Simulation summary

Nb₅Sb₄ (space group I4/m), neutral H interstitial (Hᵢ), 27-site supercell
functional: DFT (PBE)
displacement d_max of the most displaced host atom: 0.072 Å

ScBC (space group P63/mmc), neutral C interstitial, 24-atom cell
functional: DFT (r2SCAN)
displacement d_max of the most displaced host atom: 0.681 Å

GeSiCSn (space group P3m1), neutral Si vacancy (next to 1 C), 32-atom cell
functional: DFT (r2SCAN)
displacement d_max of the most displaced host atom: 0.239 Å

AlFe₂BiO₆ (space group R3), neutral Fe interstitial (Feᵢ), 40-site supercell
functional: DFT (PBE)
displacement d_max of the most displaced host atom: 0.395 Å

ReO3-type WO₃, neutral F interstitial (Fᵢ), 32-site supercell
functional: DFT (PBE)
displacement d_max of the most displaced host atom: 0.029 Å

A-type Y₂O₃, neutral H interstitial (Hᵢ), +1% biaxial strain in the (0001) plane, 30-atom supercell
functional: DFT (PBE)
displacement d_max of the most displaced host atom: 1.008 Å

GeSi₂N₄ (space group I-42d), neutral Li interstitial (Liᵢ), 28-site supercell
functional: DFT (PBE)
displacement d_max of the most displaced host atom: 0.200 Å

ZrSnS4 (space group Imma), neutral H interstitial, 24-atom cell
functional: DFT (r2SCAN)
displacement d_max of the most displaced host atom: 0.188 Å

Pb₆SiO₈ (space group P6₃mc), neutral Si interstitial (Siᵢ), 30-site supercell
functional: DFT (PBEsol)
displacement d_max of the most displaced host atom: 0.849 Å

Zn3SSeTe (space group P3m1), neutral Te interstitial, 36-atom cell
functional: DFT (PBE)
displacement d_max of the most displaced host atom: 1.629 Å

zincblende CdS (space group F-43m), neutral Cd interstitial (Cdᵢ), 32-site supercell
functional: DFT (PBE)
displacement d_max of the most displaced host atom: 0.195 Å

tetragonal BiOBr (space group P4/nmm), neutral H interstitial (Hᵢ), 24-site supercell
functional: rVV10
displacement d_max of the most displaced host atom: 0.609 Å

TaC (space group P6₃mc), neutral C interstitial (Cᵢ), 32-site supercell
functional: DFT (PBEsol)
displacement d_max of the most displaced host atom: 1.674 Å

TiB (space group Pnma), neutral H interstitial, 32-atom cell
functional: DFT (r2SCAN)
displacement d_max of the most displaced host atom: 0.044 Å

YScSi2O7 (space group C2), neutral O vacancy (site 2 of 4), 33-atom cell
functional: DFT (r2SCAN)
displacement d_max of the most displaced host atom: 0.193 Å

Al₃In₂As₄Sb (space group Cm), neutral Sb interstitial (Sbᵢ), 30-site supercell
functional: DFT (PBE)
displacement d_max of the most displaced host atom: 1.617 Å

AlNaSi (space group Cmme), neutral Na interstitial (Naᵢ), -1% biaxial strain in the (110) plane, 24-atom supercell
functional: DFT (PBE)
displacement d_max of the most displaced host atom: 0.411 Å

Ti₅HfN₆ (space group C2/m), neutral H interstitial (Hᵢ), 24-site supercell
functional: DFT (PBEsol)
displacement d_max of the most displaced host atom: 0.115 Å

SnHfSi₂O₈ (space group I-4m2), neutral vacancy on the O sublattice (VO) (2-fold site), 36-site supercell
functional: DFT (PBEsol)
displacement d_max of the most displaced host atom: 0.274 Å

IrK₄O₄ (space group I4/m), neutral Ir interstitial (Irᵢ), 36-site supercell
functional: DFT (PBEsol)
displacement d_max of the most displaced host atom: 1.111 Å

In₄ZnCdO₈ (space group F-43m), neutral Cd interstitial (Cdᵢ), 28-site supercell
functional: DFT (PBEsol)
displacement d_max of the most displaced host atom: 1.673 Å

Ni, neutral Ni interstitial (Niᵢ), 27-site supercell
functional: DFT (PBE)
displacement d_max of the most displaced host atom: 0.332 Å

WTaS₃Te (space group P3m1), neutral S interstitial (Sᵢ), 24-site supercell
functional: r2SCAN+rVV10
displacement d_max of the most displaced host atom: 0.408 Å

Al₂PAs (space group R3m), neutral P interstitial (Pᵢ), 28-atom supercell under -1% (0001) biaxial strain ({111} of the parent cubic lattice)
functional: DFT (PBEsol)
displacement d_max of the most displaced host atom: 1.102 Å

ZrHf₃O₈ (space group Pmm2), neutral vacancy on the O sublattice (VO) (site 5 of 6), 24-site supercell
functional: DFT (PBE)
displacement d_max of the most displaced host atom: 0.112 Å

Si₃GeO₈ (space group C2), neutral Li interstitial (Liᵢ), 24-site supercell
functional: DFT (PBE)
displacement d_max of the most displaced host atom: 0.307 Å

Al₃GaN₄ (space group P-42m), neutral N interstitial (Nᵢ), -3% biaxial strain in the (001) plane, 32-atom supercell
functional: DFT (PBEsol)
displacement d_max of the most displaced host atom: 0.668 Å

InAlN2 (space group R-3m), neutral O interstitial, under -0.5% of biaxial strain in the (0001) plane (on the ordered crystal's own axes), 28-atom cell
functional: DFT (PBEsol)
displacement d_max of the most displaced host atom: 0.708 Å

V₂O₅ (space group Pnma), neutral vacancy on the vanadium sublattice (v_{V}) (5-fold site), 28-site supercell
functional: DFT (PBE)
displacement d_max of the most displaced host atom: 1.557 Å

α-Zr (space group P63/mmc), neutral Zr interstitial, 36-atom cell
functional: DFT (PBE)
displacement d_max of the most displaced host atom: 0.424 Å

rutile VO₂, neutral Li interstitial (Liᵢ), 24-site supercell
functional: DFT (PBEsol)
displacement d_max of the most displaced host atom: 0.166 Å

Zn₂STe (space group R3m), neutral S interstitial (Sᵢ), 28-site supercell
functional: DFT (PBE)
displacement d_max of the most displaced host atom: 2.031 Å